formula  space group  system  functional  remark  result
beta-Y2Si2O7  C2/m  interstitial H  hybrid DFT (HSE06)  -  (+/-) transition level above the valence band 4.32 eV; (+/-) transition level below the conduction band 2.28 eV
lakargiite (calcium zirconate)  -  Ca/Zr site exchange, charge: 0  DFT (r2SCAN)  -  close anti-site pair energy 1.96 eV
Gd2SnI2  P-3m1  -  r²SCAN+rVV10  -  atomic volume 36.0 Å³ per atom
Ca5Ag3 (101) surface  I4/mcm  terminated by Ca over Ag  DFT (r2SCAN)  -  E_vac − EF 2.75 eV
HoRh  Pm-3m  (110) surface, ending in HoRh over HoRh  DFT (r2SCAN)  -  scalar surface stress ½ Tr f (positive if tensile) 2.5 N/m
antiperovskite Ca3SnO  Pm-3m  interstitial O, in the growth that favours it most  r²SCAN with HSE06 band edges  -  energy of defect formation with the Fermi level at the gap centre 2.24 eV
Al7BN8  Cm  La on Al's site, site 4b at 0.34 0.24 0.17, in the growth that favours it most  r²SCAN with HSE06 band edges  further charges may be stable  formation energy at the VBM for charge state -4 23.76 eV
KF·2H2O (110) surface  Pmc2_1  terminated by H over 2 O, from the bulk band edges  r²SCAN+rVV10  -  electron affinity 0.77 eV
Cu2BeSiS4  I-42m  -  DFT (r2SCAN)  -  formation energy -0.70 eV per atom
Zn0.371Hg0.629Se  F-43m  random solid solution  r²SCAN+rVV10  -  atomic volume 26.3 Å³ per atom
AgMg2AlTe4 (110) surface  I-42m  terminated by Te over 2 Mg, from the bulk band edges  hybrid DFT (HSE06)  -  ionization potential 6.05 eV
CsNdO2 (11-20) surface  P6_3/mmc  terminated by CsNdO2 over CsNdO2  DFT (r2SCAN)  -  surface formation energy 0.74 J m-2
lithium orthoniobate (010) surface  P2/c  terminated by Li over LiO2, from the bulk band edges  hybrid DFT (HSE06)  -  ionization potential 7.40 eV
monoclinic ZrO2  P21/c  Ge on Zr's site next to La on Zr's site  DFT (r2SCAN)  -  Eb (Ge_Zr (q = 0) + La_Zr (q = 0) → (Ge_Zr-La_Zr) (q = 0), positive means attraction) 1.01 eV; Eb (Ge_Zr (q = 0) + La_Zr (q = -1) → (Ge_Zr-La_Zr) (q = -1), positive means attraction) 0.62 eV; Eb (Ge_Zr (q = -2) + La_Zr (q = -1) → (Ge_Zr-La_Zr) (q = -3), positive means attraction) -0.15 eV
monoclinic lanthanum phosphate (010) surface  -  terminated by O over O and LaPO  DFT (r2SCAN)  -  surface formation energy 0.63 J m-2
K2NiF4-type Ca2SiO4  I4/mmm  Li on Ca's site  DD-RSH-CAM  further charges may be stable  (+/0) donor level above the valence band 1.43 eV; (+/0) donor level below the conduction band 6.50 eV; (0/-) acceptor level above the valence band 1.47 eV; (0/-) acceptor level below the conduction band 6.46 eV